Calculated properties

Pb2SSe (R-3m), (11-20) surface, 4.3 Å film; DFT-PBE; mean distance to the nearest neighbour: 2.763 Å; distance between the film's outermost nuclei: 1.955 Å; shortest distance between two atoms: 2.730 Å
GeSe₂ (germanium(IV) selenide) (Pa3̄), (110) facet, 4.8 Å thick film; DFT-PBEsol; mean distance to the nearest neighbour: 2.407 Å; distance between the film's outermost nuclei: 4.125 Å; shortest distance between two atoms: 2.359 Å
ScTaO₄ (scandium orthotantalate) (C2/m), (001) facet, 19.5 Å thick film; DFT-PBEsol; mean distance to the nearest neighbour: 1.932 Å; distance between the film's outermost nuclei: 17.86 Å; shortest distance between two atoms: 1.816 Å
RhCo(112̄0) (R3̄m), 3.9 Å thick film; DFT-PBEsol; mean distance to the nearest neighbour: 2.400 Å; distance between the film's outermost nuclei: 2.485 Å; shortest distance between two atoms: 2.220 Å
MgIn₂(010) (C2/m), 10.8 Å thick film; DFT-PBEsol; mean distance to the nearest neighbour: 3.187 Å; distance between the film's outermost nuclei: 9.010 Å; shortest distance between two atoms: 3.155 Å
ZnSb2O6 (P42/mnm), (100) surface, 7.0 Å film; DFT-PBEsol; mean distance to the nearest neighbour: 1.962 Å; distance between the film's outermost nuclei: 6.915 Å; shortest distance between two atoms: 1.894 Å
CuCrS₂ (copper chromium disulfide) (R3m), (112̄0) facet, 5.2 Å thick film; DFT-PBEsol; mean distance to the nearest neighbour: 2.232 Å; distance between the film's outermost nuclei: 3.679 Å; shortest distance between two atoms: 2.175 Å
rock-salt strontium monoxide(110) (Fm3̄m), 5.4 Å thick film; DFT (LDA); mean distance to the nearest neighbour: 2.458 Å; distance between the film's outermost nuclei: 3.417 Å; shortest distance between two atoms: 2.438 Å